DFT results

When ScFePt$_{2}$ intermetallic (space group P4/mmm, no. 123) is calculated with DFT-r2SCAN, the magnetization M is 0.00 μB/atom.
When Ba$_{2}$LaGaTeSe$_{4}$ (space group Ima2, no. 46) is calculated with SCAN, the D$_{calc}$ is 5.57 g cm⁻³.
When NaMgPdAgSb2 (space group R3m) is calculated with r²SCAN+rVV10, the G is 24 GPa and the Young's modulus of elasticity is 63 GPa.
We ran r²SCAN+rVV10 on the (20-3) surface of PbAs2Te4 (space group C2/m) and found that its specific surface energy is 0.32 J m-2.
When AuSbTe (space group P2$_{1}$2$_{1}$2$_{1}$, no. 19) is calculated with Boltzmann equation in r²SCAN+rVV10, the off-diagonal fraction κ$_{OD}$/κ$_{L}$ at 300 K (BTE, r2SCAN) is 4.42 %, the lattice thermal conductivity anisotropy ratio κ$_{max}$/κ$_{min}$ at 300 K (BTE, r2SCAN) is 6.51, the lowest principal lattice thermal conductivity at 300 K from the phonon Boltzmann equation with r2SCAN force constants is 0.36 W/(m K), the average phonon linewidth-to-frequency ratio at 300 K from the Boltzmann transport equation with r2SCAN is 2.13 % and the direction-averaged lattice contribution to the thermal conductivity at 300 K from Boltzmann transport theory at the r2SCAN level is 1.53 W/(m K).
We ran DFT-r2SCAN on Li$_{2}$YScSe$_{2}$S$_{2}$ (space group R$\bar{3}$m, no. 166) and found that its D$_{calc}$ is 3.74 g cm⁻³, its energy above the lowest-energy combination of other phases is 17 meV per atom and its crystal binding energy relative to isolated atoms is 4.76 eV atom⁻¹.
When the barium iron platinum antimonide BaFe$_{3}$PtSb$_{12}$ (space group R$\bar{3}$, no. 148) (temperature: 300, grain: 50, mass of: Ba, mass: 39.0) is calculated with Boltzmann equation in PET-MAD, on a structure that the potential relaxed and DFT didn't, with Ba's mass set to 39, the orientationally averaged κ$_{ph}$ at T = 300 K from the BTE with a machine-learned force field and an artificial mass for one element is 8.10 W/(m K), the κ$_{L}$ along the highest-κ$_{L}$ direction with one element's mass modified (BTE, MLIP, 300 K) is 8.77 W/(m K), the Boltzmann-transport lattice thermal conductivity κ$_{l}$ along the poorest-conducting direction at 300 K from a machine-learned force field after mass substitution on one element is 7.76 W/(m K), the ratio of κ$_{ph}$ along the most conductive direction to that along the least conductive at 300 K with one element assigned a different mass (Boltzmann transport, ML force field) is 1.13, the directionally averaged lattice thermal conductivity of the isotopically pure crystal at 300 K from the Boltzmann transport equation using a machine-learned interatomic potential, with a modified mass for one element is 8.15 W/(m K) and the phonon ⟨Γ/ω⟩ at 300 K (MLIP, BTE, modified mass for one element) is 0.64 %.
When OsSi2 (space group Cmce) is calculated with DFT-r2SCAN, the ε$_{elec}$ from r2SCAN is 15.43.